With r²SCAN+D3(BJ), we obtain for SnPt$_2$S$_3$Se$_3$ [No. 156] ([11$\bar{2}$0] axis strained by +1.5%, remaining dimensions unchanged) an energy relative to the unstrained cell of 2.422 meV/atom and a uniaxial stress, positive in tension of 2.486 GPa.

Calculations on GeSb$_2$S$_4$ [No. 160] ((0001) in-plane biaxial strain of -2.4%) with rev-vdW-DF2 yield an energy relative to the unstrained cell of 8.729 meV/atom and a mean in-plane stress, positive in tension of -2.505 GPa.

With PET-OMAD-S (machine-learned potential), we obtain for ordered Ta$_{0.5}$Nb$_{0.5}$N [No. 187] (uniaxial strain ∥ [0001]: -1%) an energy relative to the unstrained cell of 1.945 meV/atom and a uniaxial stress, positive in tension of -6.072 GPa.

With SevenNet-0 (machine-learned potential), we obtain for Pb$_5$SiC$_2$ [No. 156] ((0001) in-plane biaxial strain of -1.5%) an energy relative to the unstrained cell of 3.198 meV/atom and a mean in-plane stress, positive in tension of -1.463 GPa.

Calculations on pseudobrookite-type MgTi$_2$O$_5$ (+2.25% [010]/[001] shear strain) with rigid-ion Morse (force field) yield an energy relative to the unstrained cell of 1.181 meV/atom and a shear stress of 1.455 GPa.

With rigid-ion Morse (force field), we obtain for ordered Ge$_{0.5}$Si$_{0.5}$O$_2$ [No. 5] (uniaxial strain ∥ [001]: -3%) an energy relative to the unstrained cell of 1.739 meV/atom and a uniaxial stress, positive in tension of -1.172 GPa.

Calculations on CoFe [No. 164] (-1.5% biaxial (10$\bar{1}$0) strain at constant perpendicular cell length) with EAM (force field) yield an energy relative to the unstrained cell of 5.366 meV/atom and a mean in-plane stress, positive in tension of -5.363 GPa.

With GGA-PBEsol, we obtain for SnS$_2$ [No. 227] (uniaxial strain ∥ [110]: +1%) an energy relative to the unstrained cell of 0.491 meV/atom and a uniaxial stress, positive in tension of 0.670 GPa.

With GGA-PBEsol, we obtain for InGa$_2$P$_3$ [No. 156] ([0001] axis strained by -3%, remaining dimensions unchanged) an energy relative to the unstrained cell of 10.04 meV/atom and a uniaxial stress, positive in tension of -4.999 GPa.

With SevenNet-0 (machine-learned potential), we obtain for CoNi$_3$Ge$_2$Si$_2$ [No. 99] (uniaxial strain ∥ [001]: -0.8%) an energy relative to the unstrained cell of 0.697 meV/atom and a uniaxial stress, positive in tension of -2.279 GPa.

Calculations on WMoO6 [Imma] (+1% biaxial strain in the (100) plane) with GGA-PBEsol yield an energy relative to the unstrained cell of 2.829 meV/atom and a mean in-plane stress, positive in tension of 3.839 GPa.

Calculations on SnO [No. 31] (+5.4% [001]/[100] shear strain) with PBE+D3 (remark: doubtful: it relaxed to a cell whose proportions differ from the given one's by over 8%) yield an energy relative to the unstrained cell of 4.200 meV/atom and a shear stress of 1.230 GPa.

With GGA-PBE, we obtain for LaZn2Pt3 [Cmmm] (+1.6% uniaxial strain along [010], other dimensions held) an energy relative to the unstrained cell of 2.516 meV/atom and a uniaxial stress, positive in tension of 2.587 GPa.

With GGA-PBE, we obtain for C [No. 227] ((001) in-plane biaxial strain of -0.5%) an energy relative to the unstrained cell of 1.107 meV/atom and a mean in-plane stress, positive in tension of -5.842 GPa.

With PET-OMat-S (machine-learned potential), we obtain for Sr$_2$SiCO$_6$ [No. 155] ((0001) in-plane biaxial strain of +3%) an energy relative to the unstrained cell of 9.452 meV/atom and a mean in-plane stress, positive in tension of 3.176 GPa.

Calculations on Sr2ZrSnO6 [C2/m] (+0.75% biaxial strain in the (001) plane) with rigid-ion Morse (force field) yield an energy relative to the unstrained cell of 1.313 meV/atom and a mean in-plane stress, positive in tension of 2.028 GPa.

Calculations on ordered Hf$_{0.5}$Ti$_{0.5}$O$_2$ [No. 47] (+2.25% [100]/[010] shear strain) with PET-MAD-S 1.6 (machine-learned potential) yield an energy relative to the unstrained cell of 2.081 meV/atom and a shear stress of 2.566 GPa.

Calculations on Zr$_{10}$CrSb$_5$ [No. 97] (uniaxial strain ∥ [110]: +2%) with PET-OMAD-S (machine-learned potential) yield an energy relative to the unstrained cell of 4.030 meV/atom and a uniaxial stress, positive in tension of 3.031 GPa.

With GGA-PBE, we obtain for a sheet of TiSTe (+1% biaxial strain in its plane) an energy relative to the unstrained cell of 1.328 meV/atom and a mean in-plane stress, positive in tension of 0.665 N/m.

With SevenNet-0 (machine-learned potential), we obtain for CsCuCl$_3$ [No. 20] ((001) in-plane biaxial strain of +1%) an energy relative to the unstrained cell of 0.458 meV/atom and a mean in-plane stress, positive in tension of 0.248 GPa.

With Vashishta (force field), we obtain for SiO$_2$ [No. 181] ((11$\bar{2}$0) in-plane biaxial strain of -3.6%) an energy relative to the unstrained cell of 10.78 meV/atom and a mean in-plane stress, positive in tension of -3.686 GPa.

Calculations on Pb$_5$CdTe$_6$ [No. 12] (uniaxial strain ∥ [100]: +1%) with PET-MAD-S 1.6 (machine-learned potential) yield an energy relative to the unstrained cell of 0.400 meV/atom and a uniaxial stress, positive in tension of 0.379 GPa.

With PET-OMat-S (machine-learned potential), we obtain for zinc-blende GaSb [No. 216] ([001] axis strained by +1.6%, remaining dimensions unchanged) an energy relative to the unstrained cell of 1.781 meV/atom and a uniaxial stress, positive in tension of 1.141 GPa.

With SevenNet-l3i5+D3(BJ) (machine-learned potential), we obtain for Ba$_2$Zr$_2$Ti$_3$O$_{12}$ [No. 148] ([11$\bar{2}$0] axis strained by +4.5%, remaining dimensions unchanged) an energy relative to the unstrained cell of 18.35 meV/atom and a uniaxial stress, positive in tension of 9.426 GPa.